Simulation summary

Ba<sub>2</sub>Pt<sub>4</sub>In<sub>3</sub> (Cmce) by r2SCAN meta-GGA -> Ba 5p electron count per atom (filled states) 5.9, Ba 5p-band center vs. E<sub>F</sub> (occupied states) -13.41 eV, Pt 5d electron count per atom (filled states) 9.2, Pt 5d-band center vs. E<sub>F</sub> (occupied states) -2.98 eV, In 5s electron count per atom (filled states) 1.3, In 5s-band center vs. E<sub>F</sub> (occupied states) -5.86 eV
C12H8CuN8NiO4 (C2/c) by r²SCAN+rVV10 -> Cu 3d electron count per atom (filled states) 9.3, band center ε_3d − E<sub>VBM</sub> of occupied Cu states -2.27 eV, Ni 3d electron count per atom (filled states) 8.3, band center ε_3d − E<sub>VBM</sub> of occupied Ni states -1.70 eV, C 2p electron count per atom (filled states) 2.5, band center ε_2p − E<sub>VBM</sub> of occupied C states -5.61 eV
La2PtAg3 (Pmm2) by r2SCAN meta-GGA -> Ag 4d electron count per atom (filled states) 9.8, Ag 4d-band center vs. E<sub>F</sub> (occupied states) -5.10 eV
Li2(O2)Br2 (C2/m) by r²SCAN+rVV10 -> Br 4p electron count per atom (filled states) 5.7, band center ε_4p − E<sub>VBM</sub> of occupied Br states -1.20 eV, O 2p electron count per atom (filled states) 3.7, band center ε_2p − E<sub>VBM</sub> of occupied O states -5.46 eV
C<sub>17</sub>H<sub>11</sub>NO (P-1) by r²SCAN+rVV10 -> C 2p electron count per atom (filled states) 2.7, band center ε_2p − E<sub>VBM</sub> of occupied C states -5.19 eV, H 1s electron count per atom (filled states) 0.7, band center ε_1s − E<sub>VBM</sub> of occupied H states -6.32 eV, O 2p electron count per atom (filled states) 3.9, band center ε_2p − E<sub>VBM</sub> of occupied O states -6.05 eV
BaYb(CN<sub>2</sub>)Cl<sub>2</sub> (Cm) by r2SCAN meta-GGA -> Ba 5p electron count per atom (filled states) 5.8, band center ε_5p − E<sub>VBM</sub> of occupied Ba states -15.01 eV, Yb 5d electron count per atom (filled states) 0.9, band center ε_5d − E<sub>VBM</sub> of occupied Yb states -6.54 eV, Yb 4f electron count per atom (filled states) 13.9, band center ε_4f − E<sub>VBM</sub> of occupied Yb states -0.09 eV
Gd<sub>6</sub>Mg<sub>23</sub>C (Fm-3m) by r2SCAN meta-GGA -> Gd 5d electron count per atom (filled states) 2.6, Gd 5d-band center vs. E<sub>F</sub> (occupied states) -1.42 eV, Gd 4f electron count per atom (filled states) 7.0, Gd 4f-band center vs. E<sub>F</sub> (occupied states) -5.62 eV, C 2p electron count per atom (filled states) 3.3, C 2p-band center vs. E<sub>F</sub> (occupied states) -2.18 eV
Ag2TeO4 (Fddd) by r2SCAN meta-GGA -> Ag 4d electron count per atom (filled states) 9.9, Ag 4d-band center vs. E<sub>F</sub> (occupied states) -1.78 eV, Te 5s electron count per atom (filled states) 0.7, Te 5s-band center vs. E<sub>F</sub> (occupied states) -9.99 eV, Te 5p electron count per atom (filled states) 1.4, Te 5p-band center vs. E<sub>F</sub> (occupied states) -5.88 eV
Fe₂DySiC (Cmcm) by r2SCAN meta-GGA -> Dy 5d electron count per atom (filled states) 2.2, Fe 3d electron count per atom (filled states) 6.8, Fe 3d-band center vs. E<sub>F</sub> (occupied states) -2.76 eV, Si 3p electron count per atom (filled states) 3.1, Si 3p-band center vs. E<sub>F</sub> (occupied states) -3.75 eV, C 2p electron count per atom (filled states) 3.3
CuInSeS (R3m) by r2SCAN meta-GGA -> Cu 3d electron count per atom (filled states) 9.7, Cu 3d-band center vs. E<sub>F</sub> (occupied states) -2.27 eV, In 5s electron count per atom (filled states) 1.1, In 5s-band center vs. E<sub>F</sub> (occupied states) -7.29 eV, In 5p electron count per atom (filled states) 1.5, Se 4p electron count per atom (filled states) 4.8
Sc<sub>2</sub>SiAs (Cmcm) by r2SCAN meta-GGA -> As 4p electron count per atom (filled states) 4.1, As 4p-band center vs. E<sub>F</sub> (occupied states) -2.86 eV
TiNb<sub>2</sub>Sb (Ama2) by r2SCAN meta-GGA -> Sb 5p electron count per atom (filled states) 3.5, Sb 5p-band center vs. E<sub>F</sub> (occupied states) -4.14 eV